First-principles data

A Pt atom occupying a N lattice site (Pt(N)) in V2N (space group P-31m) (the lowest of the inequivalent sites) was studied in optB86b-vdW on r2SCAN geometries (remark: not checked against measurements), where its solution energy of Pt relative to bulk Pt and N2 equals 6.48 eV.
A Cl atom (bonded to 2 Zr of the surface) of reacted SiMeCl3 (split into CH3Cl2Si (on O and Zr) and Cl (on Zr)) on bare m-ZrO2(-111) surface (coverage 0.75 per nm²) was studied in r2SCAN ΔSCF on r2SCAN+rVV10 geometries (remark: not checked against measurements; other products may be lower), where its core-level Cl 2p3/2 binding-energy shift (relative to Cl bonded to Si in gaseous SiMeCl3) equals -2.94 eV, its initial-state part of the Cl 2p3/2 shift (relative to Cl bonded to Si in gaseous SiMeCl3) equals -1.18 eV and its final-state (screening) part of the Cl 2p3/2 shift (relative to Cl bonded to Si in gaseous SiMeCl3) equals -1.76 eV.
The etch step (*N)SiF3 + HF(g) + NH3(g) → *NH + NH3(g) + SiF4(g) (HF breaking the last Si-N back bond, with NH3 as the proton's relay; once the site has reacted with 2 HF; the site also has a dative bond to *NH2) on NH2/NH-terminated β-Si3N4(10-10) (4.5 NH2/nm², 4.5 NH/nm²) (1.32 nm² cell) was studied in transition-state theory on r2SCAN+rVV10 (remark: this method missed its lab check on barriers; the products lie above the transition state), where its log10 k (k in s⁻¹, reaction from the adsorbed state, 25 °C) equals -4.5, its log10 k (k in s⁻¹, reaction from the adsorbed state, 250 °C) equals 2.5 and its log10 k (k in s⁻¹, reaction from the adsorbed state, 600 °C) equals 6.2.
An ordered monolayer of the phosphonic acid C8H19O3P (R-PO(OH)2 → RPO3H* + ½ H2, R = octyl) on adsorbate-free Cu(110) surface (3.72 molecules per nm², 1 per cell) was studied in r2SCAN+rVV10 on rev-vdW-DF2 geometries (remark: not checked against measurements; a thicker slab binds a little more weakly), where its ΔE_rxn per molecule (vs uncoated surface + gas, negative if favourable) equals -2.93 eV.
Within r²SCAN, a P interstitial defect (P(i)) in TiC (space group Fm-3m) (most stable site, P takes a site of C and pushes that atom out, P next to 1 C and 6 Ti, host C displaced off the lattice sites, P taken from PH3 with release of H2) (remark: not checked against measurements; the lowest interstitial has a host atom off its site, which may take a high barrier to reach; in the undisturbed crystal it would dissolve less, bind to vacancies more strongly and perhaps move faster) is found to have a heat of solution without zero-point correction of 4.22 eV and a ZPE-corrected solution energy of 4.06 eV.
Within r2SCAN with HSE06 band edges, a Pt interstitial defect (Pt(i)) in HfZrO4 (space group P-1) (an ordered alloy) (remark: a lower state may be missing; spin-orbit coupling matters here, and is left out; less sure for a partly filled d or f shell; an unsure finite-size correction; the host's gap may be too narrow) is found to have a (4+/2+) thermodynamic transition level above the valence band edge of 0.84 eV and a (4+/2+) thermodynamic transition level below the conduction band edge of 4.54 eV.
Within HSE06, the Ti-C pair (Ti(Al)–C(N)) in AlN (charge -1, spin 1/2, about Cs symmetry, nucleus: Al with 4 N at 1.85 to 1.90 Å, 3.14 Å from the atom with the most spin, mean of 2 alike) (remark: the isotropic part lacks core polarization) is found to have a ²⁷Al Fermi contact coupling A_iso of 8.77 MHz and a ²⁷Al dipolar hyperfine coupling b (A_∥ = a_iso + 2b) of 0.75 MHz.
Within HISS, a (V_O + 2H) defect near the interface of HfO2 with the Si(001) substrate (2.7 Å into the amorphous HfO2 from interface 1, the upper (001) face of Si against HfO2) (remark: one site in one model; the passivant doesn't stay bonded at the defect; the same calculation in HSE06 missed its lab check) is found to have a defect level (+4/+2) above E_V of silicon of 0.16 eV.